Simulation summary

HSE06 ΔSCF on r²SCAN geometries gives a Zn atom (with a share of the trapped electrons; neighbours O at 1.95, 1.98 and 2.13 Å; nearest metal In at 2.72 Å; 1.77 Å from the defect) at an O vacancy (charge 0; the missing O was bonded to 3 In and 1 Zn; nearest metals Zn at 1.8 Å, In at 2.1 Å, In at 2.6 Å, In at 2.7 Å and Ga at 3.1 Å) in amorphous InGaZnO_x (In/Ga/Zn molar ratio 4/2/3) (remark: not checked against measurements; a learned potential made the glass) a ΔE_B(Zn 2p) with respect to the pristine-film Zn average of -0.19 eV.
r²SCAN-D4/SMD//B3LYP-D4 predicts that the aqueous In(OH)₂(H₂O)-NHIn(OH)₂(H₂O) + OH⁻ reaction (In–N cleavage, InN cluster model) (3 extra explicit H2O, [etchant] = 1 M, hydrolysis pathway) (remark: this method missed its lab check; the metal has fewer neighbors than in many solids, so may react far more easily than its film; the metal may hold too few waters; ωB97M-V's barriers on metals are below measured ones; forms with a further bridge, which can be much lower, were left out) has a ΔG‡ at 25 °C (maximum rise in G from the reactants or any prior minimum) of 54.2 kJ mol⁻¹ and a log10 of the Eyring rate constant per bond (s⁻¹) at 25 °C and 1 M etchant of 3.3.
harmonic transition-state theory on RPBE//rev-vdW-DF2 gives CH₃CH₂CH₂CH₃(a) → CH₃CH₂CH₂CH₂(a) + H(a) on the Mo(110) facet a log10 of the reverse rate coefficient in s⁻¹ per surface site at 300 °C, for unit coverages of the reacting species of 2.2 and a log10 of the fraction of gas-phase collisions with the surface that lead to reaction at 300 °C of -13.3.
r²SCAN-D4//ωB97X-D3(BJ) predicts that the gas-phase dissociative ionization e⁻ + SnMe3(iPr) → SnMe2(iPr)⁺ + CH3 + 2 e⁻ (remark: not checked against measurements) has a thermochemical reaction threshold ΔE(0 K) of 8.96 eV.
transition-state theory on rev-vdW-DF2//r²SCAN+rVV10 gives HfCl4 adsorbed on a full inhibitor layer of butyl(dimethylamino)dimethylsilane (bound by SiMe2(nBu)(NMe2) → SiC8H20N* + ½ H2; 1.3 per nm²) on clean Cu(111) (supercell area of 1.48 nm²) (remark: not checked against measurements; it binds more strongly between the inhibitors; rates may be too high at low temperature; with estimated vibrations) an Arrhenius E_a for molecular desorption at 250 °C of 0.39 eV, a lg(k_des/s⁻¹), molecular desorption, T = 150 °C of 11.8 and a lg(k_des/s⁻¹), molecular desorption, T = 250 °C of 12.7.
transition-state theory on r²SCAN+rVV10 gives the reaction RuCp2 → C10H9Ru* + H* (by C-H scission; RuCp2 = bis(cyclopentadienyl)ruthenium) at a full inhibitor layer of butanethiol (bound by BuSH → C4H9S* + ½ H2; 5.7 per nm²), less one molecule per cell, on clean Ru(0001) (10 Pa gas pressure, 1.57 nm² cell) (remark: not checked against measurements; an unconfirmed saddle; with estimated vibrations) an Arrhenius activation energy of the surface reaction starting from the adsorbed state at 250 °C of 0.98 eV, a log10 of the frequency factor for reaction of the adsorbed molecule in s⁻¹ at 250 °C of 12.1, a log10[k(250 °C)/s⁻¹] for the adsorbed precursor state reacting of 2.6, a log10(k_rev/s⁻¹) at 250 °C of 8.1 and a log10 of the reaction probability at 250 °C of -9.3.
DFT (LDA) gives P21/c Hf₀.₅Zr₀.₅O₂ with 9.38% of the cations replaced by Ce (σ = 0, single SQS configuration, Zr₁₅Hf₁₄Ce₃O₆₄) (remark: not checked against measurements) a shortest edge length of the pseudo-cubic unit cell of 5.116 angstrom, a pseudocubic lattice parameter b_pc, with a_pc ≤ b_pc ≤ c_pc of 5.190 angstrom and a longest pseudocubic lattice parameter of 5.267 angstrom.
DFT (r2SCAN) predicts that polar orthorhombic (Pca21) Hf0.5Zr0.5O2 with Cd on 6.25% of the cation sites and compensating vacancies on 3.12% of the O sites (stress-free, one quasi-random Hf15Zr15Cd2O62 cell, single domain, axis 1 the long one and 3 along the polarization as counted from fluorite) (remark: not checked against measurements) has a stiffness matrix element C44 of 80 GPa, a stiffness matrix element C55 of 75 GPa and a stiffness matrix element C66 of 106 GPa.
hybrid DFT (HSE06) predicts that an interstitial O2 molecule in amorphous In-Ga-Zn oxide (In:Ga:Zn = 1:4:1) (at a site beside a void where it rests at charge 0 as a triplet O2 molecule, with O bonded to Zn at 2.37 Å, and O bonded to Zn at 2.50 Å) (remark: a learned potential made the glass; not checked against measurements, and a related check on crystals missed; one site in one model) has a trap depth E_c − E_t (0/2-) of 0.64 eV, a trap depth E_c − E_t (0/-) of 1.00 eV and a trap depth E_c − E_t (-/2-) of 0.29 eV.
r²SCAN ΔSCF on r²SCAN+rVV10 geometries gives a surface Ti atom (bonded to 7 Si, and to O of the adsorbate; 0.1 Å below the adsorbate-free surface's top heavy atom) beside reacted NO (split into N (on Si and Ti) and O (on Si and Ti)) on bare (001) surface of C54-TiSi₂ (surface coverage 0.64 nm⁻²) (remark: its lab check passed, but had no case like this; the thin slab distorts; the surface is metastable, as it has a lower form; its calibration, in a metal, may not carry over; other products may be lower) an E_B(Ti 2p3/2) (E_F = 0, calibrated to one experimental line) of 453.75 eV.
LAK on r²SCAN geometries predicts that a Ga atom (neighbours O at 1.83, 1.84 and 1.89 Å; H at 1.59 Å; nearest metal Zn at 3.09 Å; 1.59 Å from the defect) at an O vacancy holding one H (charge -1; as H on metal; the missing O was bonded to 2 In, 1 Ga and 1 Zn; nearest metals Zn at 1.8 Å, Ga at 1.9 Å, In at 2.0 Å, In at 2.6 Å and In at 3.8 Å) in amorphous InGaZnO4 of low density (5.24 g/cm³) (remark: such values missed their lab check; a learned potential made the glass; it may ionize in a larger cell; metals trap two of the electrons, and in HSE06 such forms are almost never as stable as charge +1) has a NQCC C_Q for Ga-71 of -15.6 MHz and a η_Q of 0.89.
r²SCAN+rVV10 predicts that a Hf atom (bonded to 4 I, and to N of the surface) of intact adsorbed HfI4 on bare TiN(100) (coverage 0.86 per nm²) has a r(Hf-I) of 2.83 angstrom, an adsorbate–surface Hf–N bond length of 2.05 angstrom and a vertical distance above the highest heavy atom of the adsorbate-free surface of 2.2 angstrom.